Computed values

Q: What does DD-PBE0 on HSE06 geometries give for Mn on Hf's site in HfSiO4 (I41/amd) (charge 0, spin 3/2, about C2v symmetry, nucleus: Hf with 8 O at 2.09 to 2.27 Å, 3.47 Å from the atom with the most spin, mean of 2 alike)?
A: The net spin on the atom (in its Voronoi cell) is 0.001 electrons.

Task: estimate the DD-PBE0 on HSE06 geometries result for a Cu atom occupying an Y lattice site (CuY) in bixbyite yttria (charge -1, spin 1/2, on the Y site with 6 O at a mean 2.28 Å, about C1 symmetry, nucleus: Y with 6 O at 2.24 to 2.32 Å, 3.29 Å from the atom with the most spin).
Answer: net spin on the atom (in its Voronoi cell) -0.001 electrons